Simulation summary

Compound; Space group; System; Method; Result
magnesium zinc mercury telluride (MgZn3Hg2Te6); No. 5; -; HSE06; avg. NN distance at the Zn site (4 neighbors) 2.676 Å
C12F8N4S2; No. 12; under an applied pressure of 1.5 GPa; r²SCAN; computed minimum direct band gap 0.583 eV
Mo2S2SeTe; -; sheet, +1.6% biaxial strain in its plane; HSE12s; computed E_gap 1.59 eV
titanium vanadium nickel silicide (TiVNiSi3); No. 38; -; MACE-MPA-0 (machine-learned potential); mean atomic volume 12.7 Å³/atom